First-principles data

compound & symmetry & theory & remark & net spin moment [μB per atom] \\
\hline
zirconium vanadium silicide (Zr$_{4}$VSi$_{3}$) & I4/mcm & PBE & - & 0.0 \\
Ni2TeO6 & P-31m & r2SCAN+rVV10 & the magnetic order is undecided & 0.0 \\
rubidium palladium telluride (Rb$_{2}$PdTe) & Cmcm & HSE06 & - & 0.0 \\
intermetallic SrIn$_{4}$ & P2$_{1}$/c & r2SCAN & - & 0.0 \\
potassium lithium zinc telluride (KLiZnTe$_{2}$) & I-4m2 & r2SCAN & - & 0.0 \\
intermetallic Pt$_{3}$Cd & I4/mmm & r2SCAN & - & 0.0 \\
silver selenide (Ag$_{2}$Se) & Fd-3m & PBE & - & 0.0 \\
lithium manganese zinc germanide (LiMn$_{6}$Zn$_{2}$Ge$_{4}$) & Amm2 & r2SCAN & - & 0.0 \\